Simulation summary

WCo4NiSi9 in R3m, -3.6% uniaxial strain along [1-100] by TM => density of states within about 0.4 eV of the Fermi energy 0.339 states/eV per atom
Al₂Cu₄MnMg in P4/mmm, on the lattice of MgMnCu4Zn2 by PBEsol => density of states within about 0.4 eV of the Fermi energy 0.377 states/eV per atom, max. atomic spin moment ms 3.136 Bohr magnetons